formula	functional	result
MoO(C<sub>2</sub>H<sub>5</sub>)Cl<sub>2</sub>* on Mo(110)	rev-vdW-DF2	shortest bond from adsorbate Mo to surface Mo 2.45 Å; shortest bond from adsorbate C to surface Mo 2.69 Å; shortest bond from adsorbate Cl to surface Mo 2.60 Å; shortest bond from adsorbate O to surface Mo 2.09 Å; longest Mo-C bond length within the adsorbate 2.58 Å; C-C bond length within the adsorbate 1.53 Å
Mo(CH3NCH2) adsorbed on Mo/N-terminated β-Mo2N(001)	rev-vdW-DF2	shortest bond from adsorbate Mo to surface Mo 2.31 Å; shortest bond from adsorbate Mo to surface N 2.47 Å; shortest bond from adsorbate C to surface Mo 2.26 Å; shortest bond from adsorbate N to surface Mo 2.19 Å; Mo-C bond length within the adsorbate 2.56 Å; longest C-H bond length within the adsorbate 1.11 Å
Mo(CO) adsorbed on Si-terminated Mo3Si(110)	rev-vdW-DF2	shortest bond from adsorbate Mo to surface Mo 2.38 Å; shortest bond from adsorbate Mo to surface Si 2.61 Å; Mo-C bond length within the adsorbate 2.03 Å; C-O bond length within the adsorbate 1.16 Å